Simulation summary

Task: estimate the PBEsol on rescaled r²SCAN geometries result for a freestanding NW (wire axis ∥ [0001], D = 0.86 nm) of Cu₂Al₃ [P3̄m1, no. 164] (20 atoms per unit cell, composition Al₁₂Cu₈) (remark: this method missed its lab check on elements' work functions).
Answer: work function 4.59 eV